monoclinic hafnia, complex of substitutional W on the Hf site and a missing Hf atom, charge -1, spin 1/2, about C1 symmetry, nucleus: Hf with 7 O at 2.05 to 2.21 Å, 2.11 Å from the atom with the most spin
functional: r2SCAN on HSE06 geometries
remark: this charge is never the stable one
atomic spin population (Voronoi partitioning): -0.015 electrons

diamond cubic Si in Fd-3m, Bi on Si's site next to a vacancy of Si, charge +1, spin 1, about Cs symmetry, nucleus: Si with 4 Si at 2.35 to 2.36 Å, 3.82 Å from the atom with the most spin, mean of 4 alike
functional: r2SCAN on HSE06 geometries
remark: the ground state is unsure
atomic spin population (Voronoi partitioning): 0.031 electrons

monoclinic zirconium dioxide, complex of substitutional F on the O site and substitutional F on the O site, charge +1, spin 1/2, on the O site with 3 Zr at a mean 2.09 Å and the O site with 3 Zr at a mean 2.09 Å, about C1 symmetry, nucleus: Zr with 7 O at 2.05 to 2.25 Å, 3.34 Å from the atom with the most spin
functional: DD-PBE0 on HSE06 geometries
atomic spin population (Voronoi partitioning): 0.032 electrons

4H-silicon carbide, complex of substitutional Sc on the Si site and substitutional vanadium on the Si site, 4H polytype, charge -1, spin 1/2, on the quasi-cubic site of Si and the quasi-cubic site of Si, about C1 symmetry, nucleus: Si with 4 C at 1.82 to 1.89 Å, 3.14 Å from the atom with the most spin
functional: HSE
atomic spin population (Voronoi partitioning): 0.009 electrons
s-projected spin magnetization within the atom's PAW sphere: 0.003 electrons
l = 1 component of the spin population in the atom's PAW sphere: 0.006 electrons
N_d↑ − N_d↓ in the atom's PAW sphere: -0.001 electrons

rutile titania in No. 136, substitutional Os on the Ti site, charge 0, spin 1, about D2h symmetry, nucleus: Ti with 6 O at 1.91 to 2.00 Å, 3.59 Å from the atom with the most spin, mean of 4 alike
functional: PBEsol on HSE06 geometries
atomic spin population (Voronoi partitioning): 0.031 electrons

cubic Y2O3 in Ia-3, Hf on Y's site next to interstitial H, charge -1, spin 1/2, on the Y site with 6 O at a mean 2.28 Å, about C1 symmetry, nucleus: Y with 6 O at 2.27 to 2.36 Å, 3.81 Å from the atom with the most spin
functional: HSE
atomic spin population (Voronoi partitioning): 0.129 electrons
s-projected spin magnetization within the atom's PAW sphere: 0.007 electrons
l = 1 component of the spin population in the atom's PAW sphere: 0.014 electrons
N_d↑ − N_d↓ in the atom's PAW sphere: 0.068 electrons
f-orbital spin population in the atom's PAW sphere: 0.002 electrons

beta-silicon nitride in No. 176, substitutional Cd on the Si site, charge -1, spin 1/2, about Cs symmetry, nucleus: Si with 4 N at 1.73 to 1.74 Å, 3.3 Å from the atom with the most spin, mean of 2 alike
functional: PBEsol on HSE06 geometries
atomic spin population (Voronoi partitioning): 0.001 electrons

wurtzite gallium(III) nitride, substitutional Pd on the Ga site, charge 0, spin 3/2, about C3v symmetry, nucleus: Ga with 4 N at 1.93 to 1.95 Å, 3.2 Å from the atom with the most spin, mean of 3 alike
functional: HSE
atomic spin population (Voronoi partitioning): 0.004 electrons
s-projected spin magnetization within the atom's PAW sphere: -0.001 electrons
N_d↑ − N_d↓ in the atom's PAW sphere: 0.005 electrons

diamond-cubic Ge in Fd-3m, C on Ge's site next to a vacancy of Ge, at the measured lattice, charge -2, spin 1, about Cs symmetry, nucleus: Ge with 4 Ge at 2.46 to 2.49 Å, 7.11 Å from the atom with the most spin, mean of 2 alike
functional: r2SCAN on HSE06 geometries
atomic spin population (Voronoi partitioning): 0.038 electrons

zinc-blende gallium(III) phosphide in No. 216, complex of substitutional Cd on the Ga site and a missing P atom, charge +1, spin 1/2, about Cs symmetry, nucleus: Ga with 3 P at 2.32 Å, with the most spin, mean of 2 alike
functional: PBEsol on HSE06 geometries
remark: this charge is never the stable one
atomic spin population (Voronoi partitioning): 0.173 electrons

HfSiO4 in I41/amd, N on O's site next to P on Si's site, charge +1, spin 1/2, about Cs symmetry, nucleus: P with 3 O at 1.54 Å and 1 N at 1.63 Å, part of the defect, 1.63 Å from the atom with the most spin
functional: DD-PBE0 on HSE06 geometries
atomic spin population (Voronoi partitioning): 0.014 electrons

HfZrO4 in Pc, La on Zr's site next to interstitial H, polar orthorhombic phase, Hf and Zr in alternate (001) planes, charge -1, spin 1/2, about C1 symmetry, nucleus: Hf with 7 O at 2.04 to 2.25 Å, 3.46 Å from the atom with the most spin
functional: HSE
remark: this charge is never the stable one
atomic spin population (Voronoi partitioning): 0.009 electrons
N_d↑ − N_d↓ in the atom's PAW sphere: 0.009 electrons

sinoite (disilicon dinitride oxide), complex of substitutional F on the O site and antisite N on the O sublattice, charge +1, spin 1/2, about Cs symmetry, nucleus: Si with 4 N at 1.70 to 1.74 Å, 1.7 Å from the atom with the most spin, mean of 2 alike
functional: PBEsol on HSE06 geometries
atomic spin population (Voronoi partitioning): 0.003 electrons